Calculations on InYAlN3 (P21) with PET-OMat-S+D3(BJ) (machine-learned potential) yield a formation energy of -1.07 eV per atom.
Calculations on BaSi2 (Pnma) with LDA (remark: doubtful: it includes the strain energy of another functional's geometry) yield a formation energy of -0.39 eV per atom. Experimentally, BaSi2 (Pnma) has a formation enthalpy of -36.6 kcal/mol, or -0.529 eV/atom (298 K).
Calculations on PtTe (R-3m) with rev-vdW-DF2 yield a formation energy of -0.31 eV per atom.
Calculations on Sn2SeTe3 (P3m1) with rev-vdW-DF2 yield a formation energy of -0.08 eV per atom.
Calculations on Pb3S2Se (P-3m1) with PBEsol yield a formation energy of -0.55 eV per atom.
Calculations on In3GaSe4 (Cm) with PBE+D3(BJ) yield a formation energy of -0.48 eV per atom.
Calculations on Ba2AlTaSe6 (P4/mmm) with PET-OMat-S (machine-learned potential) yield a formation energy of -1.16 eV per atom.
With PET-OMat-S (machine-learned potential), we obtain for ZrTiSe4 (P-4m2) a formation energy of -0.90 eV per atom.
With PET-OMat-S (machine-learned potential), we obtain for NaLiBa2Bi2 (P-62m) a formation energy of -0.76 eV per atom.
Calculations on ScBi2AlO6 (R3) with MACE-MPA-0 (machine-learned potential) yield a formation energy of -2.31 eV per atom.
With PET-MAD-S 1.6 (machine-learned potential), we obtain for Hg5S3Se2 (R3m) a formation energy of -0.23 eV per atom.
With PET-MAD-S 1.6 (machine-learned potential), we obtain for ScAl2BN4 (Pm) a formation energy of -1.37 eV per atom.
Calculations on Pb4SnTe5 (I4/mmm) with revTPSS yield a formation energy of -0.38 eV per atom.
With LDA, we obtain for NbGe2 (I4/mmm) a formation energy of -0.36 eV per atom. When NbGe2 (hexagonal, P6222) is measured, the formation enthalpy is -0.301 eV/atom (298 K, derived from disproportionation temperature and thermodynamic data).
Calculations on K2Na2GeSe4 (Fddd) with PBEsol (remark: doubtful: it includes the strain energy of another functional's geometry) yield a formation energy of -0.91 eV per atom.
With MACE-MPA-0 (machine-learned potential), we obtain for LaAl2BiO6 (R32) a formation energy of -2.83 eV per atom.